amorphous gallium-zinc oxide (1:1 Ga:Zn), O atom (bonded to 1 Ga and 2 Zn; 2.74 Å from the defect) at an O vacancy holding one H (charge -1; as H on metal; the missing O was bonded to 2 Ga and 2 Zn; nearest metals Ga at 1.7 Å, Zn at 2.1 Å, Ga at 2.3 Å, Zn at 2.4 Å and Zn at 2.8 Å)
functional: LAK on r2SCAN geometries
remark: such values missed their lab check; a learned potential made the glass; it may ionize in a larger cell; metals trap two of the electrons
C_Q(¹⁷O): 4.26 MHz

amorphous indium-gallium oxide (3:1 In:Ga), O atom (bonded to 3 In and 1 Ga at 1.97 to 2.20 Å), quenched, defect-free, sample ID 5
functional: HSE06 on r2SCAN geometries
remark: such values missed their lab check; a learned potential made the glass
C_Q(¹⁷O): 1.58 MHz

the gas-phase protolysis ReCl5 + HI → ReCl4I + HCl
functional: CCSD(T)//ωB97X-D3(BJ) (ωB97X-V for some structures)
remark: the same calculation in ωB97M-V missed its lab check on activation energies; strong spin-orbit coupling is left out; its basis overbinds saddles with such heavy atoms, so the barrier is probably too low
ΔH‡(298 K) relative to separated reactants on the triplet surface: 11.8 kJ/mol

chd(ads) → cyclo[CH₂CHCHCHCHCH](ads) + H(ads) on CH₂CHCH₂-precovered Ru(0001) (2.9 CH₂CHCH₂ per nm²), 1.02 nm² cell, chd: 1,3-cyclohexadiene
functional: optB88-vdW//rev-vdW-DF2
remark: the same calculation in rev-vdW-DF2 missed its lab check on clean surfaces' barriers
E_a from the adsorbed reactant: 0.29 eV
difference in gas-referenced transition-state energy between the covered and clean surfaces (covered − clean): 0.92 eV

6-layer MoS₂ with the layer registry AbA/BcB/CaC/BcB/AbA/BcB, stacking listed bottom to top, anions in uppercase
functional: rev-vdW-DF2 with spin-orbit coupling
remark: not checked against measurements
fraction of the VBM probability density in layer 6 from the bottom: 1 %
E_CBM(0.56 Γ→K) − E_vac (top side): -4.616 eV
wavefunction weight on layer 1 from the bottom at the conduction band edge E_c: 5 %
wavefunction weight on layer 2 from the bottom at the conduction band edge E_c: 10 %
wavefunction weight on layer 3 from the bottom at the conduction band edge E_c: 14 %
wavefunction weight on layer 4 from the bottom at the conduction band edge E_c: 26 %

α-cristobalite SiO₂(101) with 4.9 NH₂ per nm², etch step (*O)3Si(NH2) + HF(g) + HF(g) → (*O)2SiF(NH2) + *OH + HF(g) (HF breaking the Si-O back bond, with a second HF as the proton's relay), periodic slab with a lateral area of 1.63 nm²
functional: r2SCAN+rVV10
remark: not checked against measurements; the surface is metastable, as it has a lower form
coadsorption energy E_coads of both reactant molecules (negative = bound): -1.53 eV
overall reaction energy (isolated reactants to isolated products): 0.34 eV
E(separated products) − E(separated reactants) at the best site found: -0.57 eV
final-state energy relative to the separated reactants (products still adsorbed): -0.31 eV

H₃O⁺-mediated Ga–O bond hydrolysis in GaF₂(H₂O)–OGa(OH)₂(H₂O) (Ga₂O₃ cluster model) in aqueous solution, explicit solvation by 3 extra waters, 1 molar etchant, hydrolytic mechanism
functional: r2SCAN-D4/SMD//B3LYP-D4
remark: this method missed its lab check; the metal has fewer neighbors than in many solids, so may react far more easily than its film; the metal may hold too few waters; ωB97M-V's barriers on metals are below measured ones; forms with a further bridge, which can be much lower, were left out
Gibbs free energy of activation ΔG‡ at 25 °C for the greatest climb from the reactants or any previously reached minimum: 44.7 kJ/mol
base-10 logarithm of the per-bond Eyring rate in s⁻¹ at 25 °C and an etchant concentration of 1 mol L⁻¹: 5.0

amorphous gallium-zinc oxide (5:1 Ga:Zn), metal with a share of the trapped electrons at interstitial H (charge -1; with two electrons trapped on metals)
functional: LAK on r2SCAN geometries
remark: such values missed their lab check; a learned potential made the glass; some sites may ionize in a larger cell; some sites aren't minima in HSE06; most sites include a lasting rearrangement of the glass
gallium-71 quadrupolar coupling magnitude C_Q averaged across 57 sites where the atom is gallium: 28.4 MHz
smallest absolute ⁷¹Ga NQCC (C_Q) across 57 sites where that atom is Ga: 16.2 MHz
largest absolute ⁷¹Ga NQCC (C_Q) across 57 sites where that atom is Ga: 42.7 MHz
standard deviation (1σ) of the magnitude of the ⁷¹Ga quadrupolar coupling constant C_Q over 57 sites where that atom is Ga: 5.8 MHz
mean abs. C_Q(⁷¹Ga), 49 GaO_3 sites: 28.3 MHz
mean abs. C_Q(⁷¹Ga), 8 GaO_4 sites: 28.9 MHz

beta-Si3N4 in P63/m, O on N's site next to interstitial H, on the N site with 3 Si neighbours at a mean 1.74 Å, net spin 0 μB at charge -2 and 1 μB at charge -3, in a metastable form at charge -2
functional: HISS + one-dimensional multiphonon theory with HSE06 coupling
remark: it has rearranged away from the named sites; one charge is never the lowest (negative U); the pair isn't bound at some charges; the repulsion is overstated; such values missed their lab check badly, and real capture can be far faster
direct nonradiative multiphonon electron capture cross section at T = 300 K, initial charge state -2: 2.4e-23 cm²

layered hexagonal (held flat) AlN with Mg on 16.7% of the cation sites and Sn on 16.7% of the cation sites, stress-free, one quasi-random Al32Mg8Sn8N48 cell
functional: r²SCAN
remark: not checked against measurements
total energy relative to the wurtzite structure: 229.8 meV per formula unit

monoclinic HfO2 in P21/c, Al on Hf's site next to interstitial Cu, charge +3, spin 1/2, about C1 symmetry, nucleus: Hf with 7 O at 2.02 to 2.21 Å, 2.18 Å from the atom with the most spin
functional: HSE06
remark: the isotropic part lacks core polarization
¹⁷⁷Hf principal hyperfine coupling constant (smallest in magnitude): -15.2 MHz
intermediate-magnitude principal value of the ¹⁷⁷Hf hyperfine tensor: -16.5 MHz
largest-magnitude principal value of the ¹⁷⁷Hf hyperfine tensor: -17.8 MHz

arsenic atom replacing tungsten in a free-standing 2H-WSe₂ monolayer
functional: HSE06
remark: not checked against measurements
formation energy when neutral (from solid As and bcc W): 4.81 eV

amorphous indium-gallium oxide (2:1 In:Ga), In atom (bonded to 4 O and 1 H; to 5 O without the defect; 1.97 Å from the defect) at interstitial H (charge -1; as H on metal; nearest metals In at 1.9 Å, In at 2.0 Å, In at 2.3 Å, Ga at 3.2 Å and In at 3.3 Å)
functional: HSE06 on r2SCAN geometries
remark: such values missed their lab check, which had only other elements; a learned potential made the glass; usually not the lowest form at this charge
¹¹⁵In C_Q: -230 MHz

(0001)-oriented α-Al₂O₃ with its surface hydroxylated to 15.3 bridging OH per nm², C atom (in a molecule with no bond to the surface; bonded to H and 2 C; one of 4 alike) of intact adsorbed benzotriazole, adsorbate coverage of 0.73 per nm²
functional: PBEsol ΔSCF on r2SCAN+rVV10 geometries
remark: not checked against measurements
core-level C 1s binding-energy shift (relative to C bonded to H and 2 C in gaseous benzotriazole, a mean over 4 such atoms): -1.11 eV

AbA Ba-stacked BP on WSSe, with the WSSe atomic planes S, W, Se from the bottom up, stacking sequence read from the bottom up, capital letters denote anions, lattice-matched by strain
functional: HSE06 on r2SCAN+rVV10 geometries
remark: not checked against measurements
theoretical band gap E_g: 1.28 eV

acac* + NH₃* → Hacac* + NH₂* on Ir(100), Hacac: acetylacetone (enol), acac: acetylacetonate
functional: harmonic transition-state theory on optB88-vdW//rev-vdW-DF2
remark: the same calculation in rev-vdW-DF2 missed its lab check on barriers
log10 of the forward rate coefficient in s⁻¹ per surface site at 200 °C, for unit coverages of the reactants: 1.9
log10 of the forward rate coefficient in s⁻¹ per surface site at 300 °C, for unit coverages of the reactants: 3.6
log10 of the forward rate coefficient in s⁻¹ per surface site at 400 °C, for unit coverages of the reactants: 4.9
log10 of the reverse rate constant in s⁻¹ at 300 °C, per site at unit coverages: 3.6

N_O near the a-HfO₂/a-In₃GaZn₂O₈ interface, depth in a-In₃GaZn₂O₈ = 0.5 Å, relative to interface 1
functional: HISS
remark: one site in one model; a metastable level in HSE06; the glass itself may hold the carrier; includes a wider rearrangement of the stack; its depth differs with its charge; the same calculation in HSE06 missed its lab check
ε(+5/+4) − E_VBM, a-In₃GaZn₂O₈: 2.43 eV

Si₃₂C₁₆O₄₈H₃₂ model of organosilicate glass (SiCOH) in which one bridge in four is CH₂, reaction Si-C + H2S → Si-SH + H-C of one molecule with one Si-C bond, at one 1.87 Å Si–C linkage selected for a low-energy saddle point, target Si bonded to 2 O and 2 C, leaving C to 2 H and 2 Si, with Si–C–X angles of 109°, 110° and 111°
functional: transition-state theory on r2SCAN+rVV10
remark: not checked against measurements; the glass is a bond-switching model; no tunnelling or back reaction
log10 prefactor (s⁻¹, incl. ZPE term, 900 °C): 12.1

a-In–Ga–Zn–O with cation ratio In:Ga:Zn = 4:2:3, In atom (bonded to 6 O; 3.56 Å from the defect) at an O vacancy holding one H (charge -1; as H on metal; the missing O was bonded to 1 In, 1 Ga and 2 Zn; nearest metals Zn at 1.6 Å, Ga at 1.7 Å, Zn at 2.0 Å, In at 2.6 Å and Zn at 3.2 Å)
functional: r²SCAN
remark: not checked against measurements; a learned potential made the glass; it may ionize in a larger cell; metals trap two of the electrons, and in HSE06 such forms are almost never as stable as charge +1; without the cell's charged background, about 0.2 eV higher per unit of positive charge; with the core hole its sign may differ
ΔE_B(In 1s, initial state) with respect to the pristine-film In average: 0.64 eV
change in the atom's initial-state In 1s binding energy on introducing the defect: -0.05 eV

ZrSi2 in Cmcm, O migration by the interstitial mechanism
functional: PBEsol on rescaled r2SCAN geometries
remark: not checked against measurements; an unconverged hop may be higher
classical (010) in-plane migration barrier (no ZPE): 0.64 eV
energy barrier to diffusion parallel to the (010) plane with zero-point vibrational energy from r2SCAN: 0.61 eV

Al(CH₃)F₂/Pt(111) adsorption system
functional: r2SCAN+rVV10//rev-vdW-DF2
remark: the same calculation in rev-vdW-DF2 missed its lab check; a bond is so stretched that an adsorbate may be little more than its pieces
adsorbate binding energy (negative = attractive): -2.20 eV
formation energy taking Al(s), CH₄(g), HF(g) and H₂(g) as the reference states: -4.22 eV

dissociation of adsorbed RuCl₄ into RuCl₃* and Cl* on the Ru/Si-terminated (110) surface of CsCl-type RuSi at a Cl precoverage of 6.2 nm⁻², simulation cell of 0.97 nm² in the surface plane
functional: optB88-vdW//rev-vdW-DF2
remark: the same calculation in rev-vdW-DF2 missed its lab check on clean surfaces' barriers; the saddle has no imaginary mode on a rigid slab; the surface itself rearranges; the layer rearranges into a higher form than its reference, and a lower one may exist; the search may have missed a lower arrangement of the layer
difference in gas-referenced transition-state energy between the covered and clean surfaces (covered − clean): 1.73 eV

NH adsorbed on Si-terminated CoSi2(111) precovered with 9.9 N per nm², 1.12 nm² cell
functional: RPBE//rev-vdW-DF2
remark: the same calculation in rev-vdW-DF2 missed its lab check on clean surfaces; the surface itself rearranges; the layer rearranges into a higher form than its reference, and a lower one may exist; may include a further rebuilding of the surface
formation energy with NH₃(g) and H₂(g) as reference states: -0.02 eV
change in adsorption energy relative to the clean surface (positive = weaker binding): -0.67 eV

Pca2₁ Hf₀.₅Zr₀.₅O₂ with Ga on 3.12% and P on 3.12% of the cation sites, stress-free, single Hf₁₅Zr₁₅GaPO₆₄ special quasirandom structure, lowest-barrier path found without constraints for polarization reversal in 32 formula units
functional: PBEsol
remark: not checked against measurements
ferroelectric switching barrier: 17.0 meV per formula unit

dissociative electron attachment to gas-phase LaCl₂(NiPr₂) yielding Cl⁻ and LaCl(NiPr₂)
functional: PBE0-D3(BJ)//ωB97X-D3(BJ)
remark: not checked against measurements
minimum energy thermochemically required for the reaction at 0 K: 1.77 eV

Ruddlesden-Popper Sr₅Ti₄O₁₃ with 1 La_Sr + 1 Sc_Ti in a supercell of 2 formula units, stress-free P1 structure, lowest-energy arrangement identified
functional: DD-PBE0 on r2SCAN+rVV10 geometries
remark: not checked against measurements
theoretical band gap E_g: 3.49 eV

diffusion of Hf along the fcc Cu Σ5 (310)[001] symmetric tilt GB
functional: PBEsol
remark: the same calculation in r2SCAN missed its lab check; may depend on the cell's width
Q along [001] (formation + migration): 2.00 eV
Q along [13̄0] (formation + migration): 2.24 eV
change in diffusion activation energy from bulk to boundary (direction of lowest activation energy): 0.25 eV
activation energy in the easiest direction minus the bulk value, plus the segregation energy: -1.27 eV

amorphous In-Ga-Zn oxide (In:Ga:Zn = 1:3:6), O atom (bonded to 1 Ga and 3 Zn; 3.45 Å from the defect) at interstitial H (charge -1; as a hydroxyl; nearest metals Zn at 2.6 Å, Zn at 2.7 Å, Zn at 2.9 Å, Ga at 3.0 Å and In at 3.2 Å)
functional: HSE06 on r2SCAN geometries
remark: such values missed their lab check; a learned potential made the glass; it may ionize in a larger cell; metals trap two of the electrons, and in HSE06 such forms are almost never as stable as charge +1
C_Q(¹⁷O): -1.91 MHz

Ge(111) with every top Ge atom bearing a single H, etch step (*Ge)SiI3 + I(g) → *Ge• + SiI4(g) (I• breaking the last Si-Ge back bond, from the Si side), lateral cell area of 1.25 nm²
functional: HSE06-D3(BJ)//r2SCAN+rVV10
remark: not checked against measurements; its electronic state is in doubt
E_des(product): 0.74 eV

short-circuited Rh(111)/Hf₀.₅Zr₀.₅O₂(111)/Rh(111) capacitor with the film in the ferroelectric Pca2_1 phase, 6 cation planes thick, ordered alloy, fcc Rh strained to fit the film, abrupt single-domain model, polarization counted from cubic fluorite, with 1/2 F added for each outermost cation at its top interface, polarized away from the top interface
functional: r2SCAN+rVV10
remark: not checked against measurements
ΔΦ_Bn (top interface, vs. stoichiometric interface): 0.05 eV

anatase TiO₂ co-doped with 4 Zn and 8 Sb on Ti sites per 12 formula units, lowest-energy configuration found, zero stress, space group Cm, ideal anatase axes with a ≤ b
functional: PBEsol on r2SCAN+rVV10 geometries
remark: not checked against measurements
mean Z*_aa(Sb): 4.96 e
bb component of the Born effective charge tensor averaged over Sb sites: 4.67 e
average c-axis Born charge of antimony: 4.62 e
mean Z*_aa(Zn): 2.36 e
bb component of the Born effective charge tensor averaged over Zn sites: 2.54 e
average c-axis Born charge of zinc: 2.47 e

HfZrO4 in Pc, C on O's site next to interstitial H, on the O site with 2 Hf + 2 Zr neighbours at a mean 2.19 Å, net spin 1 μB at charge 0 and 0 μB at charge -1, in a metastable form at charge 0
functional: HSE06
remark: one charge is never the lowest (negative U); such barriers missed their lab check, and real ones can be far lower
E_b,n (classical, CC diagram, q = 0 before capture): 1.01 eV
Marcus barrier height for electron trapping at the defect with charge 0: 1.03 eV